Relaxed structures from a DFT study of these cases:
- tetrakis(dimethylamido)hafnium adsorbed on a full inhibitor layer of butanethiol (bound by BuSH → C4H9S* + ½ H2; 6.5 per nm²) on bare NiAl(110)
- the reaction Hf(NMe2)4 → Hf(NMe2)3* + NMe2* (Hf(NMe2)4 = tetrakis(dimethylamido)hafnium) at a full inhibitor layer of butanethiol (bound by BuSH → C4H9S* + ½ H2; 6.5 per nm²) on bare NiAl(110)
- the reaction [C4H9S]* + Hf(NMe2)4 → NMe2* + [C4H9S]Hf(NMe2)3 (Hf(NMe2)4 = tetrakis(dimethylamido)hafnium) at a full inhibitor layer of butanethiol (bound by BuSH → C4H9S* + ½ H2; 6.5 per nm²) on bare NiAl(110)
- the reaction Hf(NMe2)4 → C8H23HfN4* + H* (by C-H scission; Hf(NMe2)4 = tetrakis(dimethylamido)hafnium) at a full inhibitor layer of butanethiol (bound by BuSH → C4H9S* + ½ H2; 6.5 per nm²) on bare NiAl(110)
- tetrakis(dimethylamido)hafnium adsorbed on a full inhibitor layer of butanethiol (bound by BuSH → C4H9S* + ½ H2; 6.5 per nm²), less one molecule per cell, on bare NiAl(110)
- the reaction Hf(NMe2)4 → Hf(NMe2)3* + NMe2* (Hf(NMe2)4 = tetrakis(dimethylamido)hafnium) at a full inhibitor layer of butanethiol (bound by BuSH → C4H9S* + ½ H2; 6.5 per nm²), less one molecule per cell, on bare NiAl(110)
- the reaction [C4H9S]* + Hf(NMe2)4 → NMe2* + [C4H9S]Hf(NMe2)3 (Hf(NMe2)4 = tetrakis(dimethylamido)hafnium) at a full inhibitor layer of butanethiol (bound by BuSH → C4H9S* + ½ H2; 6.5 per nm²), less one molecule per cell, on bare NiAl(110)
- the reaction Hf(NMe2)4 → C8H23HfN4* + H* (by C-H scission; Hf(NMe2)4 = tetrakis(dimethylamido)hafnium) at a full inhibitor layer of butanethiol (bound by BuSH → C4H9S* + ½ H2; 6.5 per nm²), less one molecule per cell, on bare NiAl(110)

They can include metastable forms and reference structures, such as a clean host or a free molecule. Learned potentials proposed many of the starting structures, and made any amorphous part.

A slab (Al32C32H78HfN4Ni32S6), relaxed in r2SCAN+rVV10 with the first 32 atoms held:
185
Lattice="11.4299 0 0 -5.7149 8.0822 0 0 0 35" pbc="T T F"
Al 1.429 0 6
Al 4.286 0 6
Al 7.144 0 6
Al 10.001 0 6
Ni 0 2.021 6
Ni 2.857 2.021 6
Ni 5.715 2.021 6
Ni 8.572 2.021 6
Al -1.429 4.041 6
Al 1.429 4.041 6
Al 4.286 4.041 6
Al 7.144 4.041 6
Ni -2.857 6.062 6
Ni 0 6.062 6
Ni 2.857 6.062 6
Ni 5.715 6.062 6
Ni 0 0 8.021
Ni 2.857 0 8.021
Ni 5.715 0 8.021
Ni 8.572 0 8.021
Al -1.429 2.021 8.021
Al 1.429 2.021 8.021
Al 4.286 2.021 8.021
Al 7.144 2.021 8.021
Ni -2.857 4.041 8.021
Ni 0 4.041 8.021
Ni 2.858 4.041 8.021
Ni 5.715 4.041 8.021
Al -4.286 6.062 8.021
Al -1.429 6.062 8.021
Al 1.429 6.062 8.021
Al 4.286 6.062 8.021
Al 1.437 0.032 10.039
Al 7.149 0.022 9.973
Al 9.974 0.054 10.012
Al 1.452 4.025 10.033
Al -1.42 4.073 10.04
Al 4.291 4.064 9.972
Al 7.117 4.095 10.011
Al -1.405 8.066 10.034
Ni -0.001 2.049 10.094
Ni 2.916 2.013 10.113
Ni 5.707 2.025 10.081
Ni 8.533 2.069 10.056
Ni -2.857 6.09 10.095
Ni 0.058 6.055 10.114
Ni 2.85 6.066 10.082
Ni 5.676 6.11 10.055
Ni 8.483 0.002 11.959
Ni 11.373 0.052 11.968
Al 9.93 2.085 12.042
Ni 2.961 3.947 11.955
Ni 0.06 4.018 12.008
Ni 5.626 4.045 11.957
Ni 8.515 4.091 11.967
Al 7.072 6.126 12.042
Ni 0.106 7.989 11.957
Ni -2.798 8.058 12.008
Al 4.374 1.942 12.14
Al 1.444 2.007 12.1
Al 7.153 2.173 12.063
Al -1.414 6.048 12.103
Al 1.518 5.983 12.143
Al 4.297 6.214 12.064
S 7.177 0.476 13.723
S 4.313 4.51 13.718
S -0.031 1.231 13.874
S -2.887 5.26 13.876
S 3.335 0.967 14.015
S 0.476 5.009 14.017
H 2.04 3.348 14.845
H -1.767 3.374 14.824
H -4.631 7.429 14.825
H -0.798 7.401 14.83
H 5.701 2.983 14.939
H 2.851 7.043 14.954
C -2.561 4.022 15.204
C -5.43 8.073 15.202
H 7.96 3.421 15.302
C 4.934 3.689 15.261
C 1.23 3.922 15.297
H 5.093 7.468 15.292
C 2.082 7.749 15.274
C -1.616 7.961 15.286
H 0.433 3.221 15.549
H -2.405 7.248 15.526
H 4.079 3.12 15.623
H 1.227 7.179 15.635
H 9.183 1.159 15.98
H 6.325 5.176 15.964
C 8.309 0.609 16.344
H 5.422 1.223 16.313
H 1.559 1.288 16.31
C 5.449 4.631 16.329
H -1.266 5.306 16.303
H 2.556 5.286 16.286
C 4.534 0.626 16.532
C 0.679 0.669 16.499
C -2.161 4.708 16.494
C 1.679 4.681 16.53
H 7.545 1.356 16.582
H 4.688 5.382 16.566
H -0.118 1.345 16.824
H 3.752 1.333 16.831
H -2.946 5.409 16.796
H 0.897 5.382 16.84
H -3.971 7.053 17.226
H -1.148 3.002 17.29
H 6.546 3.076 17.322
H 3.702 7.146 17.335
H 2.749 3.027 17.39
H -0.148 7.036 17.41
C -1.901 3.724 17.622
C 5.788 3.822 17.584
C -4.733 7.745 17.598
C 2.932 7.88 17.597
C 2.008 3.768 17.708
C -0.898 7.777 17.707
H 8.623 3.143 17.809
H 5.809 7.138 17.788
H 4.904 3.25 17.882
H -1.8 7.207 17.945
H 2.052 7.293 17.878
H 1.119 3.197 17.995
H 7.189 5.181 18.538
H 10.038 1.135 18.606
H 3.379 5.176 18.614
H 2.317 0.942 18.735
H 6.207 1.004 18.734
C 9.109 0.6 18.805
C 6.273 4.639 18.77
H -0.484 4.884 18.792
C 1.46 0.285 18.902
C 5.301 0.432 18.946
C -1.439 4.369 18.921
C 2.545 4.535 18.908
H 8.365 1.341 19.104
H 5.527 5.371 19.082
H 4.549 1.138 19.312
H -2.162 5.105 19.282
H 1.779 5.181 19.349
H 0.674 0.877 19.379
H 6.476 3.993 19.628
H -3.948 7.595 19.613
H -1.315 3.615 19.704
H 2.904 3.865 19.692
H 3.561 8.029 19.666
H -0.186 7.821 19.761
H 6.982 2.263 20.742
H 1.352 2.622 20.756
H 4.11 5.959 20.761
H 5.53 6.936 21.157
H 7.206 0.684 21.497
H 0.091 3.586 21.536
C 4.697 6.377 21.592
C 7.183 1.757 21.697
C 0.891 2.866 21.723
H 8.357 4.213 21.656
H 1.985 0.404 21.86
H 5.116 5.522 22.149
H 2.079 6.151 22.167
N 8.428 2.189 22.284
H 1.659 3.369 22.33
N 0.378 1.689 22.382
H 6.324 1.969 22.356
N 3.883 7.228 22.43
C 8.434 3.609 22.572
C 1.433 0.761 22.741
Hf 9.972 1.071 22.985
C 2.745 6.513 22.969
H -2.067 3.899 23.078
H 7.599 3.897 23.231
H -4.692 7.956 23.244
H 2.162 1.216 23.429
H 3.05 5.637 23.563
H 2.15 7.16 23.622
N 9.847 1.245 25.019
H 7.746 1.272 24.998
H 0.479 1.308 25.418
C 8.576 1.266 25.711
C -0.476 1.319 25.948
H 8.474 2.164 26.341
H 8.448 0.393 26.369
H -0.511 2.242 26.548
H 10.954 0.475 26.656

A slab (Al32C32H78HfN4Ni32S6), relaxed in r2SCAN+rVV10 with the first 32 atoms held:
185
Lattice="11.4299 0 0 -5.7149 8.0822 0 0 0 35" pbc="T T F"
Al 1.429 0 6
Al 4.286 0 6
Al 7.144 0 6
Al 10.001 0 6
Ni 0 2.021 6
Ni 2.857 2.021 6
Ni 5.715 2.021 6
Ni 8.572 2.021 6
Al -1.429 4.041 6
Al 1.429 4.041 6
Al 4.286 4.041 6
Al 7.144 4.041 6
Ni -2.857 6.062 6
Ni 0 6.062 6
Ni 2.857 6.062 6
Ni 5.715 6.062 6
Ni 0 0 8.021
Ni 2.857 0 8.021
Ni 5.715 0 8.021
Ni 8.572 0 8.021
Al -1.429 2.021 8.021
Al 1.429 2.021 8.021
Al 4.286 2.021 8.021
Al 7.144 2.021 8.021
Ni -2.857 4.041 8.021
Ni 0 4.041 8.021
Ni 2.858 4.041 8.021
Ni 5.715 4.041 8.021
Al -4.286 6.062 8.021
Al -1.429 6.062 8.021
Al 1.429 6.062 8.021
Al 4.286 6.062 8.021
Al 1.441 0.041 10.042
Al 7.146 0.035 9.965
Al 9.97 0.072 10.022
Al 1.448 4.04 10.018
Al -1.42 4.082 10.04
Al 4.29 4.077 9.964
Al 7.114 4.113 10.021
Al -1.411 8.081 10.022
Ni 2.918 2.024 10.106
Ni 5.72 2.045 10.09
Ni 0.003 2.063 10.091
Ni 8.516 2.086 10.063
Ni -2.854 6.103 10.093
Ni 0.056 6.065 10.105
Ni 2.863 6.086 10.088
Ni 5.661 6.129 10.064
Ni 2.933 3.956 11.914
Ni 5.596 4.067 11.948
Ni 0.076 7.996 11.916
Ni 8.449 0.029 11.95
Ni -0.048 0.076 11.966
Al 9.933 2.101 12.032
Ni 0.08 4.032 12.005
Ni -2.906 4.117 11.969
Al 7.077 6.143 12.035
Ni -2.773 8.076 12.018
Al 1.454 2.018 12.098
Al 4.385 1.968 12.14
Al 7.157 2.199 12.111
Al 1.528 6.01 12.131
Al -1.407 6.057 12.105
Al 4.298 6.243 12.109
S 4.267 4.578 13.739
S 7.114 0.548 13.753
S 0.003 1.261 13.871
S -2.864 5.288 13.882
S 3.335 1.042 14.022
S 0.463 5.077 13.996
H -4.51 7.508 14.817
H -1.664 3.464 14.857
H 9.14 0.742 15.006
H 6.262 4.784 15.04
H 2.808 7.156 15.021
H 5.646 3.113 15.052
H 8.027 3.319 15.143
H 2.083 3.602 15.06
H 5.186 7.383 15.146
H -0.751 7.64 15.061
C 8.253 0.124 15.161
C -2.555 4.009 15.176
C 5.372 4.164 15.177
C -5.387 8.064 15.156
C 4.036 0.029 15.393
C 1.147 4.069 15.375
H 0.414 3.276 15.533
H -2.415 7.322 15.556
C 7.618 0.379 16.511
C 0.536 0.626 16.509
H 1.446 1.232 16.485
C 4.69 4.437 16.499
C -2.391 4.66 16.534
H -1.484 5.27 16.536
H 4.345 5.476 16.514
H 2.177 5.557 16.529
C 4.211 0.868 16.65
H 7.28 1.42 16.562
H 5.101 1.494 16.551
H 3.802 3.809 16.588
C 1.291 4.925 16.621
H 1.016 7.836 16.623
H -0.283 1.327 16.71
H -3.22 5.358 16.697
H 0.441 5.612 16.69
H 3.368 1.559 16.753
H -4.243 7.024 17.446
H 9.502 0.691 17.48
H -1.498 2.982 17.539
H 6.525 4.788 17.547
C 8.598 0.103 17.646
H 8.187 3.011 17.596
H 5.445 7.031 17.564
H 3.193 7.136 17.6
C -5.105 7.675 17.623
H 5.929 3.152 17.704
C -2.358 3.648 17.669
C 5.616 4.201 17.688
H -0.572 7.407 17.848
C 4.303 0.026 17.922
H 2.214 3.428 17.885
C 1.363 4.12 17.916
H 0.473 3.49 18.008
H -2.308 7.486 18.006
C 0.699 0.213 19.008
C 8.049 0.419 19.028
C -2.315 4.294 19.047
C 4.981 4.574 19.018
H 4.655 5.617 19.013
H 2.349 5.684 19.04
H 1.567 0.871 19.084
H 5.364 1.478 19.142
H 7.804 1.48 19.116
C 1.48 5.031 19.129
H -0.189 0.813 19.23
C 4.454 0.876 19.176
H 4.108 3.955 19.236
H -3.19 4.933 19.202
H -1.428 4.922 19.162
H 0.6 5.675 19.219
H 1.426 7.934 19.239
H 3.612 1.566 19.285
H 8.776 0.185 19.813
H -2.302 3.544 19.843
H 5.684 4.457 19.846
H -4.928 7.535 19.788
H 4.497 0.26 20.078
H 1.581 4.471 20.06
H 1.007 2.411 20.787
H 6.868 2.94 20.792
H 3.434 5.944 21.048
H -0.398 3.353 21.304
H 6.808 1.292 21.419
C 6.923 2.338 21.711
C 0.423 2.727 21.663
H 4.942 6.565 21.734
H -3.102 4.621 22.019
C 3.92 6.264 21.979
H 1.264 6.745 21.998
H 1.575 0.311 22.076
H 6.054 2.617 22.332
H 1.087 3.357 22.28
N -0.08 1.595 22.401
N 8.171 2.544 22.407
H 3.972 5.382 22.636
N 3.204 7.353 22.6
C 0.989 0.751 22.897
C 8.311 3.913 22.862
C 1.832 7.003 22.906
Hf 9.493 1.149 23.095
H -2.182 4.048 23.416
H 1.31 7.841 23.388
H 1.686 1.309 23.543
H 7.489 4.213 23.53
H -5.127 8.005 23.495
H 1.769 6.143 23.591
H -0.526 2.967 25.043
N 9.656 1.278 25.131
H 2.794 7.663 25.59
C -1.023 2.33 25.781
C 9.059 0.38 26.094
H -0.241 1.921 26.44
H -1.664 2.974 26.402
H 4.105 7.987 26.732
H 8.357 0.901 26.764

A slab (Al32C24H54Ni32S6), relaxed in r2SCAN+rVV10 with the first 32 atoms held:
148
Lattice="11.4299 0 0 -5.7149 8.0822 0 0 0 27.5" pbc="T T F"
Al 1.429 0 6
Al 4.286 0 6
Al 7.144 0 6
Al 10.001 0 6
Ni 0 2.021 6
Ni 2.857 2.021 6
Ni 5.715 2.021 6
Ni 8.572 2.021 6
Al -1.429 4.041 6
Al 1.429 4.041 6
Al 4.286 4.041 6
Al 7.144 4.041 6
Ni -2.857 6.062 6
Ni 0 6.062 6
Ni 2.857 6.062 6
Ni 5.715 6.062 6
Ni 0 0 8.021
Ni 2.857 0 8.021
Ni 5.715 0 8.021
Ni 8.572 0 8.021
Al -1.429 2.021 8.021
Al 1.429 2.021 8.021
Al 4.286 2.021 8.021
Al 7.144 2.021 8.021
Ni -2.857 4.041 8.021
Ni 0 4.041 8.021
Ni 2.858 4.041 8.021
Ni 5.715 4.041 8.021
Al -4.286 6.062 8.021
Al -1.429 6.062 8.021
Al 1.429 6.062 8.021
Al 4.286 6.062 8.021
Al 1.425 0.003 10.012
Al 7.14 0 10.01
Ni 2.877 2.055 10.025
Al -1.45 4.035 9.977
Al 1.453 4.048 10.048
Al 7.161 4.057 9.989
Ni -0.002 6.043 10.036
Al -1.428 8.078 9.969
Al 9.995 0.008 10.055
Ni 0.007 2.026 10.083
Ni 5.709 2.029 10.054
Ni 8.548 1.966 10.057
Al 4.282 4.065 10.064
Ni -2.845 6.092 10.078
Ni 2.844 6.08 10.104
Ni 5.727 6.08 10.091
Ni 2.914 0.114 11.868
Ni -0.124 4.003 11.901
Ni 8.592 3.991 11.88
Ni -0.07 8.057 11.865
Ni 5.882 4.098 11.954
Ni -5.67 8.068 11.98
Al 4.308 2.023 12.078
Al 7.137 2.033 12.142
Al 9.965 1.99 12.125
Al 1.461 2.06 12.079
Al 1.346 6.019 12.086
Al 4.329 6.08 12.07
Ni 2.746 7.944 12.05
Al -4.222 6.098 12.167
Al -1.471 6.064 12.176
S 4.421 3.846 13.558
S 1.222 4.188 13.643
S -0.072 1.065 13.914
S 7.907 0.837 14.01
S -2.88 6.355 14.144
H 5.619 0.259 14.59
H -2.579 4.054 14.839
H 1.002 6.971 14.766
H 7.163 4.537 14.889
H 4.387 7.345 14.857
C 0.884 8.037 14.97
H 5.885 2.74 15.14
H -0.479 3.419 15.102
H -0.4 5.191 15.112
C 4.866 3.128 15.206
C 0.195 4.276 15.167
C -3.257 4.849 15.16
C 5.252 7.909 15.22
H 4.177 2.283 15.313
H 6.122 7.249 15.268
H 3.778 4.691 16.192
H 1.748 3.356 16.321
H 9.87 1.238 16.383
C 4.687 4.104 16.353
C 1.048 4.194 16.423
H 5.512 4.823 16.377
C 6.759 0.23 16.452
C 10.679 0.514 16.538
H 1.649 5.104 16.537
H 6.834 1.307 16.635
C -3.129 5.158 16.639
H -2.162 5.628 16.84
H 1.99 7.882 16.794
H 0.135 1.071 16.871
H -3.874 5.905 16.94
H -0.277 6.694 16.9
H 4.676 0.176 17.031
H 8.873 3.15 17.153
H 3.813 6.916 17.236
C -0.111 7.718 17.248
H 7.165 3.46 17.275
H -0.447 3.093 17.481
C 8.144 3.897 17.483
C 4.565 7.61 17.63
H 3.705 2.7 17.654
C 4.578 3.364 17.685
C 0.185 3.964 17.663
H 5.433 2.691 17.813
H -0.488 4.81 17.813
H 5.436 7.006 17.904
H 8.854 0.821 18.633
H 2.004 3.276 18.679
C 0.147 7.707 18.746
H 3.661 5.006 18.765
C 9.747 0.234 18.867
C 0.991 3.734 18.936
C 4.487 4.3 18.88
C 8.283 4.144 18.979
H 5.399 4.889 18.992
H 1.062 7.154 18.981
H 5.986 0.641 19.133
H -2.143 4.493 19.234
H 10.509 0.908 19.271
H 7.589 4.919 19.311
H -0.689 7.251 19.278
Ni 1.583 1.803 19.392
H 1.247 4.653 19.464
S -3.637 7.899 19.46
H 8.089 3.234 19.551
H 0.405 3.116 19.682
H 3.777 7.606 19.657
H 4.326 3.74 19.804
H -1.908 7.441 21.074
C -3 7.458 21.13
H 4.607 1.484 21.162
H 2.256 2.195 21.344
H -3.323 6.43 21.305
C 4.239 1.864 22.119
C 2.73 1.707 22.223
H 4.535 2.912 22.192
H 1.166 0.233 22.34
C 2.259 0.26 22.283
H 4.751 1.317 22.915
H 2.352 2.239 23.101
H -3.076 7.891 23.209

A slab (Al32C32H78HfN4Ni32S6), relaxed in r2SCAN+rVV10 with the first 32 atoms held:
185
Lattice="11.4299 0 0 -5.7149 8.0822 0 0 0 35" pbc="T T F"
Al 1.429 0 6
Al 4.286 0 6
Al 7.144 0 6
Al 10.001 0 6
Ni 0 2.021 6
Ni 2.857 2.021 6
Ni 5.715 2.021 6
Ni 8.572 2.021 6
Al -1.429 4.041 6
Al 1.429 4.041 6
Al 4.286 4.041 6
Al 7.144 4.041 6
Ni -2.857 6.062 6
Ni 0 6.062 6
Ni 2.857 6.062 6
Ni 5.715 6.062 6
Ni 0 0 8.021
Ni 2.857 0 8.021
Ni 5.715 0 8.021
Ni 8.572 0 8.021
Al -1.429 2.021 8.021
Al 1.429 2.021 8.021
Al 4.286 2.021 8.021
Al 7.144 2.021 8.021
Ni -2.857 4.041 8.021
Ni 0 4.041 8.021
Ni 2.858 4.041 8.021
Ni 5.715 4.041 8.021
Al -4.286 6.062 8.021
Al -1.429 6.062 8.021
Al 1.429 6.062 8.021
Al 4.286 6.062 8.021
Al 1.417 0.01 10.009
Al 4.299 0.003 9.968
Al 7.151 0.02 10.006
Ni 2.884 2.039 10.048
Al -1.471 4.046 9.99
Al 1.461 4.046 10.027
Al 7.164 4.072 10.009
Ni 0.013 6.046 10.021
Al 9.99 0.035 10.056
Ni 0.02 2.03 10.087
Ni 5.704 2.037 10.071
Ni 8.531 2.021 10.113
Al 4.27 4.062 10.064
Ni -2.85 6.101 10.075
Ni 2.853 6.095 10.085
Ni 5.704 6.079 10.071
Ni 2.913 0.061 11.879
Ni -0.1 4.012 11.861
Ni 5.824 4.092 11.939
Ni -0.044 8.08 11.875
Ni 0.047 0.008 12
Ni -2.846 4.084 12.005
Al 1.481 2.046 12.09
Al 4.308 2.004 12.119
Al 9.962 2.02 12.101
Al 1.376 6.042 12.056
Al -4.289 6.124 12.116
Al -1.396 6.116 12.105
Al 4.326 6.1 12.061
Ni 2.759 7.964 12.051
Al 7.136 2.048 12.156
S 1.334 4.158 13.497
S 4.472 3.835 13.628
S -0.067 1.15 13.901
S 7.944 0.829 14.014
S -2.833 5.436 13.956
H 5.685 0.352 14.772
H 0.997 7.005 14.846
H 4.553 7.385 14.959
H 5.994 2.64 15.078
H -2.013 3.503 15.108
C 0.96 8.074 15.064
C 5.059 3.179 15.245
C 0.606 4.263 15.174
H -0.103 5.094 15.165
H 0.052 3.332 15.306
H 7.683 3.672 15.302
C -2.805 4.216 15.343
H -5.133 7.425 15.316
C 5.385 8.027 15.264
H 4.296 2.447 15.531
H 2.423 3.639 16.133
H 6.052 4.891 16.09
H 2.189 5.38 16.101
C 1.67 4.425 16.244
C 5.2 4.242 16.317
H 4.319 4.888 16.321
H 9.899 1.293 16.393
C 6.991 0.273 16.523
C 10.799 0.688 16.55
H 7.246 1.333 16.644
H -1.713 5.562 16.613
C -2.589 4.91 16.677
H 0.187 1.382 16.777
H 2.177 7.801 16.811
H -3.436 5.571 16.896
H 4.976 0.544 17.235
H -0.181 6.968 17.276
H 4.155 7.054 17.45
C 0.131 8 17.464
H 6.18 2.854 17.629
H -1.555 3.25 17.557
C 1.061 4.368 17.642
C 5.366 3.583 17.684
H 0.18 5.013 17.665
C 4.869 7.836 17.733
H 0.702 3.354 17.843
C -2.397 3.901 17.806
H 4.469 2.995 17.913
H 8.156 3.249 17.863
H 5.804 7.314 17.962
H 2.432 5.78 18.548
H 6.535 5.15 18.606
C 2.023 4.784 18.741
H 9.139 1.006 18.756
H 2.853 4.082 18.819
C 5.64 4.561 18.812
C 6.239 0.086 18.923
H 4.813 5.258 18.947
C 10.08 0.491 18.967
H 6.503 1.124 19.147
H -3.374 7.749 19.07
C -2.161 4.543 19.165
H -1.251 5.149 19.175
H 1.385 7.546 19.179
H -0.626 1.242 19.297
H -2.99 5.19 19.449
H -0.294 7.895 19.594
H 1.521 4.802 19.712
H 5.787 4.027 19.757
H 4.189 7.888 19.801
H -2.061 3.782 19.941
C -3.132 7.903 20.126
S 2.831 1.651 20.285
H -2.182 7.408 20.319
H -4.385 6.29 20.705
H -5.165 7.855 20.806
C -4.226 7.334 21.01
Ni 4.729 1.95 21.098
H -0.469 2.958 21.09
H 3.408 5.321 21.057
H 8.143 1.13 21.642
H 0.054 5.343 21.692
H 4.932 5.96 21.672
H 6.694 0.111 21.776
N 6.324 2.179 21.862
H 7.93 3.533 21.892
H 0.285 1.677 22.04
C 3.898 5.716 21.955
C 7.158 1.032 22.132
C -0.061 2.711 22.083
H 6.316 4.254 22.12
H 3.396 6.663 22.215
C 6.935 3.387 22.345
H -2.561 5.673 22.431
N 1.009 3.612 22.458
H -1.756 7.246 22.54
C -3.926 7.362 22.502
Hf 2.946 2.985 22.648
C 0.507 4.959 22.624
H -0.894 2.756 22.802
H 1.828 0.314 22.859
H 1.307 5.637 22.92
C -2.624 6.67 22.877
N 3.83 4.76 23.039
H -4.763 6.895 23.029
H 7.356 0.917 23.213
H 7.096 3.359 23.439
H -0.279 5.003 23.393
H -2.536 6.557 23.96
H 5.096 1.863 24.172
H 5.485 5.458 24.162
C 4.406 5.264 24.263
N 3.009 1.988 24.399
H 3.934 6.211 24.567
C 4.314 1.574 24.884
H 0.981 1.943 24.91
H 4.374 0.483 25.009
H 4.269 4.544 25.071
C 1.944 1.603 25.295
H 1.898 0.51 25.418
H 4.546 2.034 25.856
H 2.083 2.036 26.296

A slab (Al32C32H78HfN4Ni32S6), relaxed in r2SCAN+rVV10 with the first 32 atoms held:
185
Lattice="11.4299 0 0 -5.7149 8.0822 0 0 0 35" pbc="T T F"
Al 1.429 0 6
Al 4.286 0 6
Al 7.144 0 6
Al 10.001 0 6
Ni 0 2.021 6
Ni 2.857 2.021 6
Ni 5.715 2.021 6
Ni 8.572 2.021 6
Al -1.429 4.041 6
Al 1.429 4.041 6
Al 4.286 4.041 6
Al 7.144 4.041 6
Ni -2.857 6.062 6
Ni 0 6.062 6
Ni 2.857 6.062 6
Ni 5.715 6.062 6
Ni 0 0 8.021
Ni 2.857 0 8.021
Ni 5.715 0 8.021
Ni 8.572 0 8.021
Al -1.429 2.021 8.021
Al 1.429 2.021 8.021
Al 4.286 2.021 8.021
Al 7.144 2.021 8.021
Ni -2.857 4.041 8.021
Ni 0 4.041 8.021
Ni 2.858 4.041 8.021
Ni 5.715 4.041 8.021
Al -4.286 6.062 8.021
Al -1.429 6.062 8.021
Al 1.429 6.062 8.021
Al 4.286 6.062 8.021
Al 1.425 0.003 10.012
Ni 2.879 2.055 10.024
Al -1.452 4.034 9.975
Al 1.453 4.048 10.048
Al 7.163 4.058 9.984
Ni -0.003 6.043 10.036
Al -1.426 8.079 9.968
Al 1.425 8.08 10.012
Al 9.992 0.006 10.057
Ni 0.007 2.023 10.085
Ni 5.711 2.029 10.055
Ni 8.545 1.964 10.057
Al 4.283 4.066 10.061
Ni -2.845 6.093 10.08
Ni 2.844 6.079 10.11
Ni 5.725 6.08 10.096
Ni 2.916 0.115 11.866
Ni -0.131 4.004 11.899
Ni 8.59 3.992 11.88
Ni 5.895 4.088 11.947
Ni -0.071 8.058 11.869
Ni -5.671 8.061 11.98
Al 4.31 2.024 12.075
Al 9.962 1.991 12.118
Al 1.465 2.062 12.075
Al 1.341 6.021 12.09
Al 4.326 6.075 12.08
Ni 2.743 7.943 12.058
Al 7.138 2.029 12.15
Al -4.221 6.096 12.17
Al -1.472 6.068 12.179
S 4.395 3.893 13.514
S 1.224 4.176 13.629
S -0.062 1.071 13.897
S 7.917 0.834 14.023
S -2.885 6.346 14.159
H 5.63 0.281 14.64
H 1.007 6.991 14.849
H -2.497 4.067 14.873
H 7.226 4.473 14.913
H 4.412 7.39 14.927
C 0.898 8.065 15.019
H 5.758 2.741 15.137
H -0.405 5.148 15.105
C 4.779 3.223 15.195
H -0.384 3.374 15.177
C 0.241 4.27 15.179
C -3.21 4.835 15.181
C 5.287 7.964 15.248
H 4.018 2.448 15.339
H 6.156 7.301 15.303
H 3.842 4.894 16.171
H 1.887 3.518 16.337
C 4.712 4.247 16.31
H 5.589 4.901 16.277
H 9.926 1.341 16.363
C 1.142 4.318 16.401
H 1.698 5.265 16.405
C 6.8 0.327 16.484
C 10.745 0.632 16.538
H 6.892 1.412 16.603
C -3.092 5.16 16.66
H 0.2 1.219 16.809
H -2.155 5.697 16.843
H 2.035 7.988 16.833
H -3.89 5.854 16.956
H 4.722 0.284 17.059
H 9.041 3.196 17.157
H -0.18 6.819 17.163
H 7.317 3.406 17.345
H 3.897 7.077 17.353
C -0.051 7.888 17.356
C 8.279 3.898 17.514
H 5.397 2.769 17.721
H 3.674 3.005 17.734
C 4.625 3.544 17.664
C 0.355 4.187 17.701
H -0.515 4.845 17.658
C 4.657 7.791 17.691
H -0.041 3.171 17.791
H 5.526 7.187 17.975
H 8.978 1.079 18.621
C 5.924 0.034 18.837
C 4.777 4.489 18.843
H 5.741 5 18.808
H 3.998 5.254 18.845
C 9.855 0.485 18.894
C 1.182 4.528 18.929
H 1.562 5.552 18.865
H 2.035 3.854 19.023
C 8.469 4.147 19.003
H 5.979 1.101 19.078
H 1.155 7.666 19.148
H -1.965 4.542 19.221
H -3.666 7.39 19.173
H -0.812 1.171 19.274
H 7.743 4.868 19.38
H -0.584 7.686 19.455
H 8.342 3.226 19.576
H 3.848 7.902 19.712
H 4.715 3.938 19.789
H 0.597 4.438 19.848
C -3.524 7.619 20.232
S 2.327 1.386 20.295
H -2.569 7.188 20.535
H 5.825 7.516 20.736
H 6.676 5.987 20.818
Ni 4.212 1.807 21.082
H -1.169 2.908 21.107
H 2.73 5.205 21.053
C -4.668 7.055 21.058
H 7.646 1.106 21.599
H -0.296 1.508 21.741
H 4.242 5.881 21.664
H 6.232 0.045 21.774
N 5.798 2.101 21.832
H 7.35 3.519 21.846
H -0.596 5.144 21.879
C -0.663 2.502 21.998
C 3.221 5.59 21.954
C 6.674 0.986 22.108
H 5.708 4.174 22.083
C 6.365 3.334 22.307
H 2.69 6.509 22.252
N 0.414 3.366 22.435
Hf 2.374 2.797 22.614
C -4.508 7.197 22.565
H 1.18 0.173 22.847
H -1.432 2.391 22.78
C -0.108 4.68 22.754
H -3.117 5.543 22.757
H -2.346 7.135 22.786
N 3.206 4.6 23.01
H 6.052 6.74 23.046
H 0.686 5.344 23.097
C -3.229 6.574 23.105
H 6.893 0.898 23.186
H 6.534 3.316 23.399
H -0.873 4.628 23.544
H 4.84 5.34 24.137
H 4.564 1.755 24.153
C 3.772 5.099 24.241
H -3.227 6.56 24.196
N 2.475 1.837 24.383
H 3.264 6.019 24.57
C 3.791 1.479 24.88
H 0.452 1.779 24.909
H 3.672 4.357 25.035
H 3.88 0.397 25.055
C 1.422 1.474 25.303
H 1.396 0.388 25.477
H 4.015 1.989 25.829
H 1.56 1.956 26.282
